Calculated properties

the third transition state in the aqueous cleavage of the Si-Ge bond of SiH2-Ge on an edge of a ten-atom cage cut from silicon and capped with H, as on a (100) face, with Si elsewhere (a cluster model of SiGe) by HF2⁻, 3 further explicit waters, etchant at 1 mol/L, associative path; at this point: H transfer
functional: ωB97M-V/SMD//B3LYP-D4
Wiberg index of the scissile Si–Ge bond to the leaving group: 0.05
partial charge on the central Si from IAO population analysis: 0.89 e
IAO partial charge of the leaving germanium atom: -0.23 e

second transition state in the aqueous oxidation of the Si-Ge bond of Si(OH)-Ge at a corner of a ten-atom cage cut from silicon and capped with H, as on a (111) face, with Si elsewhere (a cluster model of SiGe) by HO2⁻, 3 further explicit waters, etchant at 1 mol/L, multistep oxidation; at this point: Ge-O forms, Si-Ge breaks and O-O breaks
functional: ωB97M-V/SMD//B3LYP-D4
Wiberg index of the scissile Si–Ge bond to the leaving group: 0.47
partial charge on the central Si from IAO population analysis: 0.89 e
IAO partial charge of the leaving germanium atom: -0.11 e